Calculated properties

[r2SCAN] a-InGaZnO4 at a low density of 5.53 g/cm³, In atom (bonded to 6 O; 3.68 Å from the defect) at an O vacancy (charge +2; the missing O was bonded to 3 In and 1 Ga; nearest metals In at 1.7 Å, Ga at 2.5 Å, In at 2.5 Å, In at 2.6 Å and Zn at 3.0 Å) (remark: not checked against measurements; a learned potential made the glass; includes a lasting rearrangement of the glass; without the cell's charged background, about 0.2 eV higher per unit of positive charge; with the core hole its sign may differ): initial-state contribution to the In 1s binding energy shift from the average over In atoms in the defect-free film = -0.09 eV, ΔEB(In 1s, initial state) with respect to the same site in the defect-free cell = 0.02 eV